Calculated properties

Cs₂CuF₆ in Fm-3m, uniaxial strain ∥ [111]: -2% | MACE-MPA-0 (machine-learned potential) | strain energy E_s: 0.559 meV/atom | axial stress under uniaxial loading (tensile positive): -0.380 GPa
spinel MgGa2O4 in Fd-3m, +1.5% biaxial strain in the (001) plane | PET-MAD-S 1.6+D3(BJ) (machine-learned potential) | strain energy E_s: 2.661 meV/atom | mean in-plane normal stress in the tension-positive convention: 2.728 GPa
costibite CoSbS, -3% equibiaxial strain in (100) | optB88-vdW | strain energy E_s: 24.58 meV/atom | mean in-plane normal stress in the tension-positive convention: -7.885 GPa
TiSiO₄ in Cmmm, under biaxial strain of +2% in the (001) plane, other dimensions fixed | rigid-ion Morse (force field) | strain energy E_s: 12.61 meV/atom | mean in-plane normal stress in the tension-positive convention: 10.09 GPa
Cd₃HgS₂Se₂ in Pmm2, +1.5% equibiaxial strain in (100) | MACE-MPA-0 (machine-learned potential) | strain energy E_s: 2.769 meV/atom | mean in-plane normal stress in the tension-positive convention: 1.039 GPa
clausthalite (PbSe), -2% equibiaxial strain in (111) | PBE | strain energy E_s: 5.446 meV/atom | mean in-plane normal stress in the tension-positive convention: -1.461 GPa
Bi₂Te₃ in R-3m, +2% equibiaxial strain in (0001) | GFN1-xTB (tight binding) | strain energy E_s: 3.221 meV/atom | mean in-plane normal stress in the tension-positive convention: 0.884 GPa
SiC in P3m1, shear strain of +2.25% between the [0001] and [1-100] directions | LDA | strain energy E_s: 2.637 meV/atom | σ_shear: 3.706 GPa
K3AgCr2O8 in P-3m1, +2.25% shear strain between [0001] and [1-100] | PET-MAD-S 1.6 (machine-learned potential) | strain energy E_s: 0.302 meV/atom | σ_shear: 0.258 GPa
GeSi₃ in P-4m2, +1.5% equibiaxial strain in (100) | GFN1-xTB (tight binding) | strain energy E_s: 4.980 meV/atom | mean in-plane normal stress in the tension-positive convention: 2.310 GPa
ScGaIn₂O₆ in R3, shear strain of +5.4% between the [11-20] and [0001] directions | PBEsol | strain energy E_s: 7.205 meV/atom | σ_shear: 3.629 GPa
Pb₄SeS₃ in Pm-3m, +1.2% equibiaxial strain in (001) | PET-OMat-S (machine-learned potential) | strain energy E_s: 3.083 meV/atom | mean in-plane normal stress in the tension-positive convention: 1.456 GPa
FeMoSi₂ in P2₁, shear strain of +4.5% between the [010] and [100] directions | MACE-MPA-0 (machine-learned potential) | strain energy E_s: 7.022 meV/atom | σ_shear: 3.812 GPa
β-Sn, -1% equibiaxial strain in (001) | PET-OMat-S (machine-learned potential) | strain energy E_s: 2.002 meV/atom | mean in-plane normal stress in the tension-positive convention: -1.163 GPa
SbInNi₂O₆ in R3, under biaxial strain of +3% in the (0001) plane, other dimensions fixed | SevenNet-l3i5 (machine-learned potential) | strain energy E_s: 23.65 meV/atom | mean in-plane normal stress in the tension-positive convention: 10.39 GPa
HfPtSe₄ in P2/m, +2.4% equibiaxial strain in (100) | SevenNet-0+D3(BJ) (machine-learned potential) | strain energy E_s: 6.250 meV/atom | mean in-plane normal stress in the tension-positive convention: 1.899 GPa
KMgAs in P4/nmm, -3% biaxial strain in the (100) plane | PBE | strain energy E_s: 10.70 meV/atom | mean in-plane normal stress in the tension-positive convention: -2.197 GPa
TiVMo₂N₄ in P-6m2, shear strain of +0.75% between the [11-20] and [0001] directions | PET-MAD-S 1.6 (machine-learned potential) | strain energy E_s: 0.304 meV/atom | σ_shear: 1.344 GPa
RuNiGe₂ in P2₁/m, +2.4% equibiaxial strain in (001) | PET-MAD-S 1.6 (machine-learned potential) | strain energy E_s: 12.63 meV/atom | mean in-plane normal stress in the tension-positive convention: 5.666 GPa
GaAl₂B₂N₅ in R3m, uniaxial strain ∥ [0001]: -1.2% | PBE | strain energy E_s: 2.351 meV/atom | axial stress under uniaxial loading (tensile positive): -6.815 GPa
η2-AlCu, +2% equibiaxial strain in (001) | EAM (force field) | strain energy E_s: 8.467 meV/atom | mean in-plane normal stress in the tension-positive convention: 4.732 GPa
BiTe in Fm-3m, +1% biaxial strain in the (110) plane | PET-OMAD-S (machine-learned potential) | strain energy E_s: 0.567 meV/atom | mean in-plane normal stress in the tension-positive convention: 0.258 GPa
ScSb₃Se₄Te₂ in R3m, under biaxial strain of +1% in the (0001) plane, other dimensions fixed | LDA | strain energy E_s: 1.944 meV/atom | mean in-plane normal stress in the tension-positive convention: 1.140 GPa
Mg3ZnO4 in Pm-3m, -1% biaxial strain in the (001) plane | PBE | strain energy E_s: 1.905 meV/atom | mean in-plane normal stress in the tension-positive convention: -2.993 GPa
spinel Lu₂CdS₄, +1.6% equibiaxial strain in (001) | PBE | strain energy E_s: 2.726 meV/atom | mean in-plane normal stress in the tension-positive convention: 1.194 GPa
LuNi4Sn in F-43m, +1% biaxial strain in the (001) plane, other dimensions held | MACE-MPA-0 (machine-learned potential) | strain energy E_s: 2.400 meV/atom | mean in-plane normal stress in the tension-positive convention: 2.624 GPa
YNi₄B in P6/mmm, +1.2% equibiaxial strain in (10-10) | PET-OMAD-S (machine-learned potential) | strain energy E_s: 3.208 meV/atom | mean in-plane normal stress in the tension-positive convention: 3.495 GPa
HfTi₂NiSi₄ in Pm, -0.75% equibiaxial strain in (100) | PET-OMat-S (machine-learned potential) | strain energy E_s: 1.093 meV/atom | mean in-plane normal stress in the tension-positive convention: -1.444 GPa
monoclinic ZrO₂, -1.5% equibiaxial strain in (010) | PBE | strain energy E_s: 4.458 meV/atom | mean in-plane normal stress in the tension-positive convention: -3.620 GPa
rutile SnO₂ in P4₂/mnm, uniaxial strain ∥ [001]: -3% | LDA | strain energy E_s: 11.59 meV/atom | axial stress under uniaxial loading (tensile positive): -10.73 GPa
MnFeCo₃Ni₃ in R-3m, -0.8% equibiaxial strain in (0001) | SevenNet-0 (machine-learned potential) | strain energy E_s: 1.044 meV/atom | mean in-plane normal stress in the tension-positive convention: -1.899 GPa
In2Ga5P7 in R3m, +4.5% uniaxial strain along [1-100], other dimensions held | GFN1-xTB (tight binding) | strain energy E_s: 16.54 meV/atom | axial stress under uniaxial loading (tensile positive): 4.879 GPa